DFT results

compound & space group & theory & result \\
\hline
Tl2SrO4 & Pnma & r²SCAN & calculated density 9.14 g/cm3; energy relative to the most stable decomposition products -32 meV per atom; cohesive energy (E_coh) 3.94 eV per atom \\
Pd6SnSbTe & I4mm & r²SCAN & calculated density 9.89 g/cm3; energy relative to the most stable decomposition products 32 meV per atom; cohesive energy (E_coh) 4.06 eV per atom; N(EF) 0.30 per eV per atom \\
HfV47N24 & Cm & r²SCAN & calculated density 6.43 g/cm3; energy relative to the most stable decomposition products 15 meV per atom; cohesive energy (E_coh) 5.82 eV per atom; N(EF) 0.50 per eV per atom \\
Mg3NiGa3 & P-62m & r²SCAN & calculated density 4.49 g/cm3; energy relative to the most stable decomposition products 162 meV per atom; cohesive energy (E_coh) 2.72 eV per atom; N(EF) 0.43 per eV per atom \\